Simulation summary

Crystal; Space group; Case; Method; Remark; Lowest optical phonon frequency at Γ (imaginary shown as negative) [1/cm]
Be12Pt; I4/mmm; +2.25% uniaxial strain along [001]; LDA; doubtful; 126.8
NiSi2; Fm-3m; +2.25% shear strain between [001] and [110]; SevenNet-l3i5 (machine-learned potential); -; 261.2